First-principles data

Hf2ZrIrAu2Al3 (Amm2), (010)-oriented surface, 11.6 Å thick layer by DFT-PBEsol -> surface energy γ 2.05 J/m²
A15 trimolybdenum silicide, Ni-on-Si substitution, 1 out of 8 by DFT-r2SCAN -> length of lattice vector a 4.886 Å, mean distance between the dopant and its 12 nearest neighbours 2.724 Å, relative change in volume per atom -0.242 %
La-Ru-Sn compound La5Ru2Sn (Fmmm), neutral O interstitial, 32-atom supercell by DFT-HSE06 -> D(E) averaged from about 0.4 eV below to about 0.4 eV above EF 0.663 states/eV per atom
TaWS3Te (P1), neutral W-on-S antisite defect (site 5 of 6), 24-atom supercell by MVS -> D(E) averaged from about 0.4 eV below to about 0.4 eV above EF 0.284 states/eV per atom
KRbSn2S2O (C2/m) by TASK -> directionally averaged hole effective mass (harmonic mean) 0.452 mₑ
GaAl2In3P3Sb3 (Pmm2) by HSEsol (remark: doubtful: it includes the strain energy of another functional's geometry) -> mixing energy relative to GaAl5P3Sb3 and GaIn5P3Sb3 in the Pmm2 structure 2.646 meV atom⁻¹
V-Rh compound VRh3 (P63/mmc), neutral Rh-on-vanadium antisite defect, V-rich limit, 24-atom supercell by DFT-r2SCAN -> formation energy E_f 2.35 eV
Nb-V-Ir compound Nb4VIr5 (P4/mmm), (110)-oriented surface, 4.0 Å thick layer by SevenNet-0 (machine-learned potential) -> surface energy γ 1.69 J/m²
HfNi2As2 (P-3m1), (11-20) surface, 5.9 Å film by DFT-PBEsol -> D(E) averaged from about 0.2 eV below to about 0.2 eV above EF 0.661 states/eV per atom
marcasite iron disulfide, (100)-oriented surface, 8.8 Å thick layer by optB88-vdW -> work function 4.73 eV
CdBi2PbO6 (cadmium bismuth lead oxide) (R3), N-on-O substitution (site 1 of 2), 1 out of 24 by WC -> net μ_spin per cell 1 μ_B, highest spin magnetic moment among all atomic sites 0.661 μ_B
Hf-Ta-Mn-Ru compound Hf4Ta4MnRu7 (P-43m) by DFT-HSE06 (remark: doubtful: it includes the strain energy of another functional's geometry) -> E_form -0.60 eV atom⁻¹
YSc2In3N6 (yttrium scandium indium nitride) (P4/mmm), Zr-on-Y substitution, 1 out of 4 by DFT-HSE06 (remark: doubtful) -> calculated maximum gap around the Fermi energy 0.928 eV
CdPbO3 (cadmium lead oxide) (R-3), N-on-O substitution, 1 out of 18 by DFT-PBEsol -> net μ_spin per cell 1.04 μ_B
In3Ga2P2As3 (Imm2), Sn-on-Ga substitution (next to 4 As), 1 out of 6 by r2SCAN+rVV10 -> calculated maximum gap around the Fermi energy 0.504 eV, calculated energy of the lowest unoccupied state relative to the highest occupied state 0.000 eV
Zn3CoF8 (zinc cobalt fluoride) (C2/m) by DFT (LDA) (remark: doubtful: it includes the strain energy of another functional's geometry) -> E_form -2.28 eV atom⁻¹